Calculated properties

DFT-r2SCAN predicts that WSi2 [I4/mmm] (C11b structure, under a constant hydrostatic pressure of 4 GPa, in tension along [001], other stresses relaxed, stress and strain counted from the hydrostatic state) has a bond distance r_W–Si (bond with the largest elongation, ε$_{tensile}$ = 0%) of 2.598 Å, a bond distance r_W–Si (bond with the largest elongation, ε$_{tensile}$ = 1%) of 2.625 Å, a bond distance r_W–Si (bond with the largest elongation, ε$_{tensile}$ = 2.5%) of 2.666 Å, a bond distance r_W–Si (bond with the largest elongation, ε$_{tensile}$ = 5%) of 2.737 Å and a bond distance r_W–Si (bond with the largest elongation, ε$_{tensile}$ = 7.5%) of 2.810 Å.